Computed values

Within PBEsol at r2SCAN's lattice, the Mg$_{Ga}$-O$_{P}$ associate in GaP (charge -2, Cs symmetry) is found to have an average O–Ga bond length (2 bonds of the defect O, 64-site supercell, single k-point) of 1.911 angstrom and a length of the Mg–O bond at the defect center in a supercell of 64 lattice sites with single-k-point sampling of 2.004 angstrom.